{"compound": "Al1 Rh1 Sc2", "space_group": "F-43m, no. 216", "method": "r2SCAN", "theoretical band gap [eV]": 0.41}